CoNi3Si4(100) surface (space group P2_1/m), 7.7 Å slab by MACE-MPA-0 (machine-learned potential) => surface formation energy 1.82 J/m^2
CoNiSbI(11-20) surface (space group P3m1), 7.8 Å slab by PBE (remark: doubtful: it includes the strain energy of another functional's geometry) => surface formation energy 0.53 J/m^2
α-quartz germanium oxide(0001) surface, 9.6 Å slab by PBE => surface formation energy 0.50 J/m^2
delta-Ni2Al3(10-10) surface (space group P-3m1), 7.0 Å slab by PBEsol (remark: doubtful: it includes the strain energy of another functional's geometry) => surface formation energy 2.39 J/m^2
MgAg2 (space group Cmcm), (001) surface, 9.5 Å film by EAM (force field) => surface formation energy 0.72 J/m^2
CoFe(110) surface (space group Pm-3m), 8.0 Å slab by MACE-MPA-0 (machine-learned potential) => surface formation energy 2.43 J/m^2
Pb3Sn(0001) surface (space group P6_3/mmc), 8.5 Å slab by PBE (remark: doubtful: it includes the strain energy of another functional's geometry) => surface formation energy 0.36 J/m^2
wurtzite cadmium selenide(11-20) surface (space group P6_3mc), 6.4 Å slab by PBEsol => surface formation energy 0.33 J/m^2